First-principles data

FeRhCo2 (1 0 0) (I-4m2), 5.4 Å film | r2SCAN | net magnetic moment μ: 2.0 μ_B/atom
Sc4RuZn (P4/mmm), (101) surface, 12.4 Å film | optB88-vdW (remark: doubtful: it includes the strain energy of another functional's geometry) | γ_surf: 1.7 J/m2